Calculated properties

Calculations on monoclinic CdSnGe2O7 (space group C2, no. 5) (-1.6% biaxial strain in the (001) plane) with GGA-PBEsol yield a mean atomic volume of 12.8 Å³/atom. With r²SCAN, we obtain for Sr2HfTiO6 (space group Amm2) a unit-cell edge length a of 7.960 Å, a b of 5.712 Å, a c of 5.741 Å, a density of 6.330 g/cm^3, an avg. NN distance rNN of 2.091 Å and a minimum first-shell distance around Hf of 2.010 Å. Calculations on orthorhombic ScIn2N3 (space group Cmc21, no. 36) (+1% uniaxial strain along [001], other dimensions held) with GGA-PBEsol yield a strain energy of 0.823 meV atom⁻¹ and an applied uniaxial stress (σ > 0 for tension) of 1.694 GPa. Calculations on orthorhombic NbTiSi4 (space group Amm2, no. 38) with GGA-PBEsol yield a density of 4.894 g/cm^3, an avg. NN distance rNN of 2.505 Å, a unit-cell edge length a of 3.579 Å, a b of 3.527 Å, a c of 13.61 Å and an avg. NN distance at the Nb site (10 neighbors) of 2.699 Å. With GGA-PBEsol, we obtain for orthorhombic ordered Hf0.5Ti0.5Ge (space group Pmma, no. 51) (+3% biaxial strain in the (001) plane) a mean atomic volume of 17.2 Å³/atom. Calculations on Si2CO6 (space group C222) with MACE-MPA-0+D3(BJ) (machine-learned potential) yield a mean atomic volume of 11.7 Å³/atom. With GGA-PBEsol, we obtain for Sc2InN3 (space group C2/m) (C2/m order with 44% unlike pairs) a unit-cell edge length a of 16.59 Å, a b of 3.220 Å, a c of 5.533 Å, a density of 5.857 g/cm^3, an avg. NN distance rNN of 2.233 Å and an interaxial angle β in the conventional cell of 108.8 °. With MACE-MPA-0 (machine-learned potential), we obtain for tetragonal TiMo3Co8 (space group P-4m2, no. 115) (remark: without LO-TO splitting) a maximum zone-center phonon frequency (no LO-TO splitting) of 309 cm⁻¹. Calculations on a free-standing 2D crystal of GST124 with GGA-PBEsol yield a lowest optical-branch frequency at the BZ center (negative for an imaginary mode) of 35.19 cm⁻¹. Calculations on a sheet of GeBiSbTe4 with r²SCAN (remark: doubtful) yield an ionization energy of 5.32 eV. Calculations on orthorhombic ordered W0.75Mo0.25Se2 (space group Pmm2, no. 25) (+0.8% uniaxial strain along [100]) with DFT-LDA yield a calculated min. direct gap of 1.239 eV. Calculations on rhombohedral ordered In0.5Ga0.5As0.5Sb0.5 (space group R3m, no. 160) with GGA-PBE yield a density of 5.258 g/cm^3, an avg. NN distance rNN of 2.655 Å, a unit-cell edge length a of 4.386 Å, a c of 21.68 Å and an avg. NN distance at the As site (4 neighbors) of 2.640 Å. Calculations on hexagonal Nb5MoN6 (space group P-6m2, no. 187) with GGA-PBEsol yield a calculated band gap Eg of 0.00 eV. Calculations on orthorhombic PbSi2C2Sn (space group Imm2, no. 44) with optB88-vdW (remark: doubtful: it includes the strain energy of another functional's geometry) yield an enthalpy of formation of 0.23 eV atom⁻¹. Calculations on tetragonal titanium dioxide (space group P42/mnm, no. 136) (on the lattice of GeO2) with GGA-PBE yield a calculated band gap Eg of 1.92 eV. As measured, unstrained TiO2 (rutile, P42/mnm) has a band gap of 3.05 eV (approximate). With GGA-PBE, we obtain for a sheet of WMoS4 an electron affinity of 4.10 eV.